ZrPbO4 (space group #88), (110) face, film thickness 3.7 Å by SOGGA => conduction band minimum below the vacuum level 5.41 eV
CoPd (space group #187), (11-20) face, film thickness 4.0 Å by HSE12s => highest spin moment of any atom 2.620 Bohr magnetons
Ge8SnSe7 (space group #1), short dopant–dopant distance by rVV10 => E(pair) − E(isolated defects) -0.495 eV
Ba2Mg4Sn3Bi (space group P-4m2) by rev-vdW-DF2 => average DOS within approximately ±0.4 eV of the Fermi level 0.202 states/eV per atom
AgPS (space group Pnma), Se substituting for S, 1 in 8 by PBEsol => average DOS within approximately ±0.4 eV of the Fermi level 0.081 states/eV per atom
Ge2Si9C (space group Cm), neutral Ge interstitial, 36-atom cell, from the pure elements by LDA (remark: doubtful: it includes the strain energy of another functional's geometry) => defect formation energy 3.09 eV
SrPd2In (space group P63/mmc), neutral Ar interstitial, 32-atom cell, from the pure elements by HSE06 (remark: doubtful: it includes the strain energy of another functional's geometry) => defect formation energy 2.57 eV
La6NO5 (space group #12) by MACE-MPA-0 (machine-learned potential) => formation energy per atom -2.76 eV atom⁻¹
CaMgGe (space group Pnma), (100) surface, 14.8 Å film by PBEsol => E_surf 0.91 J m-2
WMo2SSe5 (space group #8), ultrathin sheet, 2 layers thick by r2SCAN+D3(BJ) => electron band mass 0.48 m0
Rh5Cu (space group #12), (100) face, film thickness 11.9 Å by r²SCAN => average nearest-neighbour interatomic distance 2.584 angstrom, separation of the film's two opposite outermost atomic planes 10.41 angstrom, minimum nearest-neighbour distance 2.527 angstrom
Nb5B2As (space group Fmmm), neutral N interstitial, 32-atom cell, from the pure elements by PET-OMAD-S (machine-learned potential) => defect formation energy -0.87 eV
gamma-Y2Si2O7, point defect B_Si, on 1 of 8 sublattice sites by r²SCAN => cell parameter a 4.665 angstrom, b-axis lattice constant 10.82 angstrom, cell parameter along the c axis 5.572 angstrom, ⟨dNN⟩ (dopant site, 4-fold coordination) 1.477 angstrom, relative change in mean atomic volume -1.412 %
MgCu2-type BaPt2, point defect Fe_Pt, on 1 of 16 sublattice sites by r²SCAN => average DOS within approximately ±0.4 eV of the Fermi level 0.494 states/eV per atom, near-EF spin polarization -19.06 %, cell spin magnetic moment 2.777 Bohr magnetons, highest spin moment of any atom 3.205 Bohr magnetons
CeOs2Si2 (space group #139) by HSE06 => average DOS within approximately ±0.2 eV of the Fermi level 0.519 states/eV per atom
Hf2ZrRh (space group #123) by PBEsol => average DOS within approximately ±0.4 eV of the Fermi level 0.962 states/eV per atom
Ti4Ni7Ge6 (space group #229) by HSE06 => average DOS within approximately ±0.4 eV of the Fermi level 0.629 states/eV per atom
CuIrS2 (space group C2/m), (100) surface, 11.7 Å film by r²SCAN => conduction band minimum below the vacuum level 3.50 eV
Sn5Te6 (space group C2/m) by rVV10 => average DOS within approximately ±0.4 eV of the Fermi level 0.529 states/eV per atom
RhPtCu4 (space group #123) by PET-OMat-S (machine-learned potential) => stiffness matrix element C44 101.2 GPa, ν_VRH 0.358, longitudinal acoustic velocity (polycrystalline average) 4.539 km s⁻¹, shear sound speed (polycrystalline) 2.136 km s⁻¹, Debye temperature ΘD from the average sound velocity 305.0 K
SnNi3S2Se2 (space group #5), neutral point defect V_S, cell size N_atoms = 32 by PBEsol => average DOS within approximately ±0.4 eV of the Fermi level 0.784 states/eV per atom
ScHfAu4, (010)-oriented film, t_film ≈ 9 Å, surface ∥ parent {100}_tet, Pt replacing the outermost Au by HSE06 => average DOS within approximately ±0.2 eV of the Fermi level 0.483 states/eV per atom
alpha-NiS (space group #194), (10-10) face, film thickness 8.8 Å by r²SCAN => average nearest-neighbour interatomic distance 2.325 angstrom, separation of the film's two opposite outermost atomic planes 7.802 angstrom, minimum nearest-neighbour distance 2.312 angstrom
RhNi3Ge4 (space group #6) by r2SCAN+rVV10 => average DOS within approximately ±0.4 eV of the Fermi level 0.302 states/eV per atom
BaNiSi2 (space group #11) by r²SCAN => average DOS within approximately ±0.4 eV of the Fermi level 0.552 states/eV per atom
TaNb2Mo3 (space group #51) by PBEsol => average volume per atom 16.3 Å3/atom
Zr5TaAsN5 (space group Cm), close pair by PET-OMAD-S (machine-learned potential) => E(pair) − E(isolated defects) -1.155 eV
La2Fe3 (space group #164), (10-10) face, film thickness 7.0 Å by PBEsol => average nearest-neighbour interatomic distance 2.328 angstrom, separation of the film's two opposite outermost atomic planes 5.779 angstrom, minimum nearest-neighbour distance 2.263 angstrom
ZrPtGa (space group #190), point defect Hf_Zr, on 1 of 12 sublattice sites by PBEsol => substitution energy E_sub 0.10 eV
In2PBi (space group I-42d), (110) surface, 4.5 Å film by PET-OMat-S+D3(BJ) (machine-learned potential) => E_surf 0.47 J m-2
Sc2Ni2Zn (space group Immm), (010) surface, 7.7 Å film by r2SCAN+rVV10 => E_surf 2.07 J m-2
Hf2TiO6 (space group #136), point defect Zr_Ti, on 1 of 4 sublattice sites by r²SCAN => cell parameter a 4.780 angstrom, cell parameter along the c axis 9.476 angstrom, ⟨dNN⟩ (dopant site, 6-fold coordination) 2.084 angstrom, relative change in mean atomic volume 1.835 %